First-principles data

Compound; Space group; Case; Theory; Mean electron mass [electron masses]
zirconium orthogermanate (ZrGeO4); Cm; -; optPBE-vdW; 0.61
C4H6N4O3Se2; P-1; -2.4% biaxial strain in the (100) plane, other dimensions held; r²SCAN+D3(BJ); 2.89
Ag2Bi2ZrO4Se2; I4/mmm; -0.75% biaxial strain in the (001) plane; DFT (r2SCAN); 0.25
AlGa4Sb5; Cm; -; DFT (r2SCAN); 0.03
C6H8Br4Hg2N2; P-1; -; optB88-vdW; 1.62
BaBi2O4; Fd-3m; -; LAK; 0.42
C5H5FIN; P21/m; -; r²SCAN+D3(BJ); 2.27
Cd4Cs2KP4Rb; C2/m; -1% biaxial strain in the (010) plane; DFT-PBEsol; 0.05